DFT results

Task: estimate the SevenNet-l3i5 (machine-learned potential) result for Co6PtNi (P-6m2) (+0.8% uniaxial strain along [0001]).
Answer: volume 11.6 Å³ per atom

Task: estimate the PET-OMat-S (machine-learned potential) result for ZnB4Ge (Pmmm) (at 6 GPa).
Answer: volume 9.4 Å³ per atom

Q: What does PBE+D3 give for ordered Ga₀.₅Al₀.₅As (P3m1)?
A: The volume is 23.3 Å³ per atom.

Q: What does PET-OMat-S+D3(BJ) (machine-learned potential) give for ordered WSe₁.₇₅Te₀.₂₅ (Pm) ((001) plane strained biaxially by +1.6%)?
A: The volume is 21.1 Å³ per atom.